{"formula": "Ge (Fd-3m) with Tl on 3.12% of the Ge sites (1.4×10²¹ cm⁻³)", "case": "periodic array of neutral dopants, at the undoped r2SCAN lattice, no spin-orbit coupling, conduction band edge taken at L", "xc": "r2SCAN", "remark": "the same calculation in HSE06 missed its lab check; the band edge that is followed isn't the host's outermost in this method", "computed doped-minus-undoped band gap difference using the host-like band edges [eV]": -0.164}
{"formula": "MoOCl₄(ads) on clean Ru(0001)", "case": "coverage 0.99 per nm², reacted: split into MoOCl (on Ru) and 3 × Cl (on Ru), 3 Mo-Cl bonds opened", "xc": "r²SCAN+rVV10", "adsorption energy contribution from nonlocal vdW correlation [eV]": -0.96}
{"formula": "amorphous In-Ga-Zn oxide (In:Ga:Zn = 2:1:3)", "case": "O atom (neighbours Ga at 1.86 Å (which has 3 O), Zn at 1.97 Å (4 O), In at 2.15 Å (5 O); 2.86 Å from the defect) at an O vacancy (charge +1; the missing O was bonded to 1 Ga and 2 Zn; nearest metals Ga at 1.7 Å, Zn at 2.0 Å, Zn at 2.1 Å, Zn at 3.0 Å and Ga at 3.5 Å)", "xc": "HSE06 on r²SCAN geometries", "remark": "a learned potential made the glass; this form is never the stable one in HSE06", "atomic s spin population ρs in the PAW sphere [electrons]": 0.005, "p-electron spin moment of the atom within its PAW sphere [electrons]": 0.048}
{"formula": "bare W(110) substrate", "case": "ordered monolayer of the sulfonic acid C8H18O3S (R-SO3H → RSO3* + ½ H2, R = octyl), 3.54 molecules per nm², 1 per cell", "xc": "r²SCAN+rVV10 on rev-vdW-DF2 geometries", "remark": "not checked against measurements", "ΔE_rxn per molecule (vs uncoated surface + gas, negative if favourable) [eV]": -3.15, "work function of the bare surface [eV]": 5.02}
{"formula": "orthorhombic TiSi₂", "sg": "Fddd", "case": "Br at an interstitial site, most stable site, Br takes a site of Si and pushes that atom out, Br next to 5 Ti and 10 Si, host Si displaced off the lattice sites, Br taken from Br2 gas", "xc": "RPBE on rescaled r²SCAN geometries", "remark": "not checked against measurements", "dissolution energy neglecting zero-point vibrations [eV]": 4.32, "heat of solution with the ZPE correction calculated in r2SCAN [eV]": 4.34}
{"formula": "amorphous Al₂O₃ bearing 7.2 OH groups per square nanometer", "case": "Si atom (bonded to 4 Br, and to O of the surface) of intact adsorbed SiBr4, coverage 0.90 per nm²", "xc": "r²SCAN+rVV10", "remark": "one small patch, and a learned potential made the glass; the surface is metastable, as it has a lower form; at best metastable, as a reacted form is lower", "shortest Si–Br bond length [Å]": 2.21, "length of the longest silicon–bromine bond [Å]": 2.47, "d(Si–O_surf) [Å]": 1.71, "height h above the top non-H atom of the adsorbate-free slab [Å]": 0.9}
{"formula": "(100)-oriented orthorhombic Hf₀.₅Zr₀.₅O₂ on amorphous SiO₂", "case": "O vacancy (charge -2; 1.8 Å into the orthorhombic Hf0.5Zr0.5O2 from the interface; nearest its centre are Zr at 1.8 Å, Hf at 1.8 Å and Zr at 2.1 Å) in a stack", "xc": "PBEsol on HSE06 geometries", "remark": "atoms' shifts narrowly missed their lab check; one small model of the interface; the alloy is an ordered stand-in", "defect-induced initial-state O 1s core-level shift for one atom 2.8 Å from the defect center [eV]": -0.39, "defect-induced initial-state O 1s core-level shift for one atom 2.9 Å from the defect center [eV]": -0.50, "initial-state O 1s core-level shift (CLS) in binding energy due to the defect for a single atom at 3.0 Å from its centre (lower in value of 2 inequivalent sites there) [eV]": -0.47, "initial-state contribution to the defect-induced O 1s binding-energy shift ΔEB of an individual atom 3.0 Å from the defect center (algebraically higher of 2 distinct shifts at that distance) [eV]": -0.40, "defect-induced initial-state O 1s core-level shift for one atom 3.1 Å from the defect center [eV]": -0.29, "defect-induced initial-state Hf 4f core-level shift for one atom 3.2 Å from the defect center [eV]": -0.42}
{"formula": "gas-phase abstraction from TaF₅ by CH₃ to form TaF₄ and CH₃F", "xc": "ωB97X-D3(BJ)", "C-F bond length in the second product (bond formed by the reaction) [Å]": 1.39, "Mayer bond order (MBO) of the newly formed C–F bond in the second product": 0.86, "Hirshfeld atomic charge of C in the second reaction product [e]": -0.01}
{"formula": "perovskite-phase SrTiO₃ with Zr occupying 1 of the Ti sites in 4 formula units", "case": "stress-free, space group P1, pseudocubic axes a ≤ b ≤ c", "xc": "LDA", "remark": "not checked against measurements", "unit-cell dimension a [Å]": 3.881, "lattice constant b [Å]": 3.889, "c-axis length [Å]": 3.955, "volume per f.u. [Å^3]": 59.69, "average M–X–M angle between connected octahedra [°]": 166.3, "largest cell-angle deviation Δθ_max from 90° [°]": 0.2}
{"formula": "gas-phase dissociative electron attachment e⁻ + Cu(NHMe) → Cu + NHMe⁻", "xc": "ωB97M-V//ωB97X-D3(BJ)", "remark": "not checked against measurements", "thermodynamic threshold energy at 0 K [eV]": 1.77}
{"formula": "SiO₂(101) surface (α-cristobalite) bearing 4.9 OH/nm² as single silanols", "case": "reaction O-AlMe(OiPr)* + H2O → O-Al(OH)(OiPr)* + CH4 (co-reactant's ligand exchange; following O-H* + AlMe2(OiPr) → O-AlMe(OiPr)* + CH4; the grafted Al is bonded to one O and one OH of the surface), 1.63 nm² cell", "xc": "r²SCAN+rVV10", "remark": "not checked against measurements", "adsorption energy prior to reaction, negative for binding [eV]": -0.93, "net reaction energy including product desorption, from separated reactants to separated products [eV]": -1.49, "reaction energy ΔE, separated reactants → adsorbed products (before desorption) [eV]": -1.66, "ΔE_des of the gaseous product [eV]": 0.17}
{"formula": "amorphous InGaZnO₄", "case": "O atom (bonded to 2 In and 1 Ga; 3.93 Å from the defect) at interstitial H (charge -1; as H on metal; nearest metals Zn at 1.6 Å, Zn at 1.7 Å, In at 3.2 Å, In at 3.2 Å and Ga at 3.3 Å)", "xc": "HSE06 on r²SCAN geometries", "remark": "such values missed their lab check; a learned potential made the glass; usually not the lowest form at this charge", "¹⁷O quadrupole coupling C_Q (eQV_zz/h) [MHz]": 4.49}